According to GGA-PBEsol, La₂Ni₄SiGe₃ in Amm2, #38 has a mean bond length at the Si site for 5-fold coordination of 2.345 Å.